We ran RPBE on r2SCAN geometries on vacancy-mediated tin diffusion in CW in P-6m2 (on the C sublattice, in a pair with one C vacancy) (remark: not checked against measurements; an upper bound; activation energies built on it missed their lab check) and found that its migration barrier (within the (001) plane) is 3.69 eV, its upper bound on the migration barrier (in all three dimensions) is 5.22 eV and its top of the highest hop in which the guest moves (above the lowest guest-vacancy pair) is 3.13 eV.